DFT results

With r²SCAN+rVV10, we obtain for a Pca2_1 Hf0.5Zr0.5O2 (011) slab in vacuum (8 cation layers) ([001] polar axis, layer-by-layer Hf/Zr ordering, biaxial strain ε = -3%, adsorbate-free) (remark: not checked against measurements; it may have no barrier to the lower form; only metastable) a layer-averaged cation Bader charge (cation layer 1, numbered from the positive face of the polarisation) of 2.57 e, a layer-averaged cation Bader charge (cation layer 2, numbered from the positive face of the polarisation) of 2.63 e, a layer-averaged cation Bader charge (cation layer 3, numbered from the positive face of the polarisation) of 2.66 e, a layer-averaged cation Bader charge (cation layer 4, numbered from the positive face of the polarisation) of 2.67 e, a layer-averaged cation Bader charge (cation layer 5, numbered from the positive face of the polarisation) of 2.66 e and a layer-averaged cation Bader charge (cation layer 6, numbered from the positive face of the polarisation) of 2.66 e.